Simulation summary

ruthenium (Ru) (P6₃/mmc), P hopping between interstitial positions, along [001], where transport is fastest, 1 bar P2 atmosphere, treated as an ideal dilute solution without compound formation by RPBE + harmonic transition-state theory on rescaled r²SCAN geometries and vibrations (remark: not checked against measurements; the small cell strains the interstitial, raising its energy; the small cell strains the saddle, raising its energy) => log₁₀ of the permeability Φ (atoms m⁻¹ s⁻¹) at 100 °C -28.2, log₁₀ of the permeability Φ (atoms m⁻¹ s⁻¹) at 400 °C -7.9, log₁₀ of the permeability Φ (atoms m⁻¹ s⁻¹) at 800 °C 1.5
layer-ordered wurtzite GaN with Sc on 25% of cation sites, filling one basal plane after the next adjacent one, Ga₃₆Sc₁₂N₄₈ cell relaxed to zero stress, P reversal in 48 f.u., lowest-energy path obtained with no constraints imposed by HSE06 on r²SCAN+rVV10 geometries (remark: not checked against measurements) => activation barrier for ferroelectric switching 78.4 meV per formula unit
amorphous indium gallium zinc oxide with an atomic ratio of In:Ga:Zn = 1:1:4, O atom (bonded to 1 In and 4 Zn; to 1 In and 3 Zn without the defect; 3.88 Å from the defect) at interstitial H (charge -1; as a hydroxyl; nearest metals Zn at 2.2 Å, Zn at 2.3 Å, In at 2.5 Å, Zn at 2.7 Å and Zn at 2.9 Å) by r²SCAN (remark: not checked against measurements; a learned potential made the glass; metals trap two of the electrons, and in HSE06 such forms are almost never as stable as charge +1; includes a lasting rearrangement of the glass; without the cell's charged background, about 0.2 eV higher per unit of positive charge; with the core hole its sign may differ) => ΔEB(O 1s, initial state) with respect to the pristine-film O average 0.35 eV, initial-state oxygen 1s core-electron binding energy minus that of the same atom without the defect -0.20 eV
MFM capacitor at V = 0 (film: Pca21 Hf₀.₅Zr₀.₅O₂ (001), both electrodes: Re (0001)), 8 cation layers, ordered alloy, hcp Re strained to match the film, abrupt interfaces, single domain, polarization referenced to cubic fluorite by HSE06 band edges on the r²SCAN+rVV10 line-up (remark: this method missed its lab check; the electrode is strained by up to 5.5%) => n-type Schottky barrier with polarisation pointing away from the interface 2.09 eV, electron Schottky barrier height with polarization pointing toward the interface 2.69 eV, depth of the valence-band maximum below the electrode Fermi level (P away from the interface) 3.70 eV, Φp (P pointing toward the interface) 3.11 eV
gaseous Sb(vinyl), name: vinylantimony by ωB97M-V//ωB97X-D3(BJ) (remark: not checked against measurements) => IE_v 7.83 eV, adiabatic IE 7.79 eV, VEA 1.11 eV, adiabatic electron affinity Eea 1.17 eV, anion vertical detachment energy 1.17 eV
H-terminated Si(110) (one H per surface Si atom), etch step (*Si)(*SiH)2SiF + HF(g) + HF(g) → (*SiH)2SiF2 + *SiH + HF(g) (HF breaking the Si-Si back bond, with a second HF as the proton's relay), 1.25 nm² slab model by rev-vdW-DF2//r²SCAN+rVV10 (remark: not checked against measurements) => E(slab with both reactants co-adsorbed) − E(slab) − ΣE(isolated molecules) -0.68 eV, ΔE_rxn with reactants and products at infinite separation -0.89 eV, ΔE (separated reactants → adsorbed products) -1.13 eV, E_des of the gaseous product 0.24 eV
one Cu atom on free-standing graphene with a six-atom hole (one ring) by rev-vdW-DF2 on r²SCAN+rVV10 geometries (remark: the same calculation in r2SCAN+rVV10 missed its lab check) => binding energy at the most stable site, relative to the free atom (positive = bound) 5.42 eV, energy at the most stable site relative to an adatom on the pristine sheet -5.04 eV
gaseous NbOCl, name: chlorooxoniobium by ωB97X-D3(BJ) => ZPE 0.099 eV
clean copper (111) surface, reaction Hf(OtBu)4 → Hf(OtBu)3* + OtBu* (Hf(OtBu)4 = tetrakis(tert-butoxo)hafnium) at a full inhibitor layer of butanethiol (bound by BuSH → C4H9S* + ½ H2; 6.1 per nm²), less one molecule per cell,, surface cell area 1.48 nm², p = 10 Pa by transition-state theory on r²SCAN+rVV10 (remark: not checked against measurements; a surface atom is drawn up, over an unknown barrier; from a constrained structure, not a true saddle; with estimated vibrations) => log₁₀ of the Arrhenius prefactor for the surface reaction starting from the adsorbed state, in s⁻¹, at 250 °C 12.7, log10 k_fwd (k_fwd in s⁻¹, adsorbed reactant) at 250 °C -33.0
In₂O₃ (amorphous), O atom (neighbours In at 2.05 Å (which has 6 O), In at 2.11 Å (6 O), In at 2.20 Å (6 O), In at 2.23 Å (6 O)), defect-free quenched configuration #4, spectral broadening 1 eV, measured ZnO peak used as the energy calibration standard by r²SCAN with half a core hole (remark: not checked against measurements; a learned potential made the glass) => maximum cross-section σ_max of the 1st of 2 O K-edge absorption peaks 1.02 Mb, peak absorption cross section at the oxygen K edge (2nd peak out of 2) 1.22 Mb
the reaction Mo(CH2CHCHCH2)3(g) + 12 HCOOH(g) → Mo(s) + 24 CO(g) + 21 H2(g) by CCSD(T) with measured sublimation enthalpies => enthalpy of reaction at 298 K 15.30 eV
the reaction TaCl5(g) + 4/3 (CH3)2NNH2(g) → TaN(s) + CH3NCH2(g) + 2/3 HCN(g) + 5 HCl(g) by rev-vdW-DF2 (remark: this method missed its lab check, putting depositions too far uphill) => E_elec(products) − E_elec(reactants) 2.89 eV, Gibbs free energy of reaction at 200 °C and 1 bar partial pressure of each gas -0.56 eV, Gibbs free energy of reaction at 300 °C and 1 bar partial pressure of each gas -1.15 eV, Gibbs free energy of reaction at 400 °C and 1 bar partial pressure of each gas -1.74 eV
gas-phase EI fragmentation pathway MoOCl + e⁻ → MoCl + O⁺ + 2e⁻ by B2GP-PLYP-D3(BJ)//ωB97X-D3(BJ) (remark: not checked against measurements) => thermochemical onset at 0 K 20.05 eV
nickel (Ni) (Fm-3m), step kink (step edge ∥ [011]) on the (100) surface, calculated on vicinal (11 -2 1) with 9.0 Å wide terraces and a kink–kink distance of 7.3 Å, no reconstruction by LDA on rescaled PBEsol geometries (remark: the same calculation in r2SCAN+rVV10 missed its lab check) => kink energy 201 meV, average thermal kink spacing estimated at 25 °C for non-interacting kinks 310 nm, average thermal kink spacing estimated at 200 °C for non-interacting kinks 17 nm, average thermal kink spacing estimated at 400 °C for non-interacting kinks 4.2 nm
breaking of the Ge-Si bond in a cluster model of SiGe, Ge(SiH₃)₂F-SiH₃, on reaction with HF in the aqueous phase, 3 additional explicit water molecules, 1 M etchant, associative mechanism by r²SCAN-D4/SMD//B3LYP-D4 (remark: this method missed its lab check; in ωB97M-V/SMD it lies below a neighboring minimum, so is no barrier from that side) => G_rel of the Ge–F bond-forming, H-transfer transition state TS1 (25 °C, zero at separated reactants) 25.8 kJ/mol
vapor-phase conversion of B(CH₃)₃ and Zn(C₂H₅)₂ into B(CH₂CH₃)(CH₃)₂ and Zn(C₂H₅)(CH₃) by exchange of ligands by ωB97M-V//ωB97X-D3(BJ) (remark: not checked against measurements) => enthalpy of reaction at 298 K -13.6 kJ/mol, ΔG of reaction at 100 °C and 1 bar -19.0 kJ/mol, ΔG of reaction at 200 °C and 1 bar -20.9 kJ/mol, ΔG of reaction at 300 °C and 1 bar -22.8 kJ/mol, ΔG of reaction at 400 °C and 1 bar -24.9 kJ/mol
gaseous Co(NMe2)2, name: bis(dimethylamido)cobalt by ωB97M-V without VV10//ωB97X-D3(BJ) (remark: not checked against measurements) => α_iso (static, electronic) 16.6 Å³
underdense amorphous InGaZnO₄ of density 5.53 g/cm³, In atom (with a share of the trapped electrons; neighbours O at 2.14, 2.21, 2.24 and 2.36 Å; nearest metal Ga at 2.80 Å; 1.82 Å from the defect) at an O vacancy (charge 0; the missing O was bonded to 1 In, 1 Ga and 1 Zn; nearest metals Ga at 1.6 Å, In at 1.8 Å, Zn at 1.9 Å, Zn at 3.1 Å and Zn at 3.1 Å) by r²SCAN (remark: not checked against measurements; a learned potential made the glass; includes a lasting rearrangement of the glass; with the core hole its sign may differ) => ΔEB(In 1s, initial state) with respect to the pristine-film In average 0.20 eV, initial-state indium 1s core-electron binding energy minus that of the same atom without the defect 0.04 eV
aluminum antimonide (AlSb), Sn on the Al site (Sn_Al) by HSE (remark: a lower state may be missing; a charge may not be stable; this method missed its lab check on levels) => PL FWHM (300 K, hole capture, initial charge 0) 0.22 eV
3C-SiC (F-43m), H on C's site, charge +1, H relaxed off the site, like an interstitial beside a vacancy, no free-carrier scattering, 1e20 defects/cm³ by HSE06 (partly with r²SCAN force constants) + T-matrix and Boltzmann transport (remark: the same calculation in r2SCAN missed its lab check on dopants that give free carriers; the defect's scattering is probably a little low; from a small supercell, whose images affect the defect strongly) => average phonon-defect scattering rate at 2 THz due to force-constant changes only 1.9 ns⁻¹, average phonon-defect scattering rate at 3 THz due to force-constant changes only 25 ns⁻¹, average phonon-defect scattering rate at 4 THz due to force-constant changes only 290 ns⁻¹, average phonon-defect scattering rate at 6 THz due to force-constant changes only 220 ns⁻¹, average phonon-defect scattering rate at 8 THz due to force-constant changes only 160 ns⁻¹, average phonon-defect scattering rate at 12 THz due to force-constant changes only 110 ns⁻¹
wurtzite-type AlN with zinc substituted on 8.33% and tantalum on 4.17% of the cation sites, unstressed, one Al₄₂Zn₄Ta₂N₄₈ SQS, uniform polarity inversion across the flat-layer hexagonal state by r²SCAN (remark: the same calculation in r2SCAN+rVV10 missed its lab check; real films switch at far lower fields) => ideal coercive field from the steepest point of the switching energy profile, forward 28.0 MV/cm, intrinsic coercive field from the maximum slope of the switching path, backward 28.2 MV/cm
interstitial B at the Σ11 (113)[1-10] symmetric tilt grain boundary in L12 Al3Sc, one segregated atom for every 1.11 nm² of boundary by r²SCAN (remark: not checked against measurements) => solute-induced change in the work of separation per solute atom in the Rice-Wang model, solute staying where cleavage leaves it (negative = embrittling) 0.32 eV, change in work of separation per unit area (solute left in its as-cleaved position) 0.05 J/m^2, segregation energy to the free surface from an interstitial site in bulk Al₃Sc, solute left where cleavage leaves it (negative if bound) -1.20 eV
scission of surface-bound CH₃OH into surface-bound CH₃ and OH on Rh(111) predosed with Cl to 6.0 atoms/nm², lateral cell area: 1.01 nm² by optB88-vdW//rev-vdW-DF2 (remark: the same calculation in rev-vdW-DF2 missed its lab check on clean surfaces' barriers) => ETS − EIS, with the adsorbed reactant as initial state 1.89 eV, reverse activation energy relative to the separately adsorbed products 1.60 eV, ETS − E(gas-phase reactant) 1.04 eV, ΔΔE_TS (covered − clean, each vs. gas phase) -0.09 eV
Mn substituting for Cu at the (112)[1-10] symmetric tilt grain boundary in θ-CuAl₂, with 1.21 solute atoms per square nanometre by LDA + Landauer transport (remark: the same calculation in r2SCAN missed its lab check on pure metals' clean boundaries; may include another fault beside the boundary; a lower structure may exist; the functionals differ widely on the added resistance; what a magnetic solute adds depends strongly on the functional; the functionals differ on the solute's moment; may not be converged; its magnetic state is unsure) => specific resistance for spin-up electrons 1.49 fΩ m², spin-down specific resistance 1.49 fΩ m²